Computed values

crystal & case & theory & remark & e²qQ/h (⁹¹Zr) [MHz] \\
\hline
baddeleyite (ZrO₂) & N–Sc defect pair (N_O–Sc_Zr), charge -1, spin 1/2, on the O site with 4 Zr at a mean 2.21 Å, about C1 symmetry, nucleus: Zr with 6 O at 2.09 to 2.25 Å and 1 N at 2.21 Å, 2.21 Å from the atom with the most spin & PBEsol on HSE06 geometries & this charge is never the stable one; the sign means little, as η is near 1 & -24.6 \\